DFT results

Mn4RhS8 (C2/m); r2SCAN; enthalpy of formation -0.8 eV/atom
Cs₂CoO₃ (Cmcm); r2SCAN+U; enthalpy of formation -1.4 eV/atom
Ag₂ZnSiSe₄ (Pc); r2SCAN+rVV10; enthalpy of formation -0.4 eV/atom
MgCd₂Se₃ (Imm2); r2SCAN; enthalpy of formation -1.0 eV/atom
Ba₄ThO₆ (R3̄c); r2SCAN; enthalpy of formation -3.1 eV/atom
Pt2Bi3Te (P-3m1); r2SCAN+D4; enthalpy of formation -0.3 eV/atom
AgHg2AlS4 (I-42m); r2SCAN+rVV10; enthalpy of formation -0.5 eV/atom
KPrMo₂O₈ (C2/c); HSEsol; enthalpy of formation -2.5 eV/atom
As₂Se₅ (Fdd2); r2SCAN; enthalpy of formation -0.1 eV/atom
SrV₄O₁₀ (P1̄); r2SCAN+rVV10; enthalpy of formation -2.8 eV/atom
MgTa₂N₄ (Cmcm); r2SCAN+rVV10; enthalpy of formation -1.3 eV/atom
Zr₃SnO₇ (P2₁/m); r2SCAN; enthalpy of formation -3.2 eV/atom
rock-salt ThC (Fm3̄m), non-spin-polarized; r2SCAN; enthalpy of formation -0.4 eV/atom; vs experiment: ThC (Fm-3m): formation enthalpy -29.6 kcal/mol (298.15 K, combustion calorimetry)
Sc₃Mg₄Al (Immm); PBEsol; enthalpy of formation -0.1 eV/atom
Sc16InGe15O56 (R-3m); r2SCAN; enthalpy of formation -2.7 eV/atom
Mg₃RhIn (Cmcm); r2SCAN; enthalpy of formation -0.4 eV/atom
VSi₂₃O₄₈ (P1); r2SCAN; enthalpy of formation -3.0 eV/atom
Sr8Pa3IrF44 (P1); HSEsol; enthalpy of formation -3.2 eV/atom
Ta2CTe2 (P3m1); vdW-DF-cx; enthalpy of formation -0.5 eV/atom
BiAl₇Te₁₆O₄₄ (P1); r2SCANh; enthalpy of formation -1.6 eV/atom
Na₂SeO₃ (P3̄), non-spin-polarized; r2SCAN; enthalpy of formation -1.6 eV/atom; vs experiment: Na2SeO3 (P21/c): formation enthalpy -958.6 kJ/mol (298 K)
ScMn6Sn6 (P6/mmm); r2SCAN; enthalpy of formation -0.2 eV/atom
Bi₂TiO₅ (Cmc2₁); r2SCAN; enthalpy of formation -2.0 eV/atom
Ca₂LaAgF₈ (I4/mmm); HSE06; enthalpy of formation -3.7 eV/atom